| compound | space group | case | functional | resistivity times mean free path, ρλ (in the basal plane) [10⁻¹⁶ Ω m²] | resistivity times mean free path, ρλ (along c) [10⁻¹⁶ Ω m²] |
|---|---|---|---|---|---|
| CaHfPt2 | P4/mmm | on the lattice of CaHfNi2 | GGA-PBEsol | 10.44 | 9.458 |
| IrCu2 | P-3m1 | - | r2SCAN meta-GGA | 7.425 | 8.922 |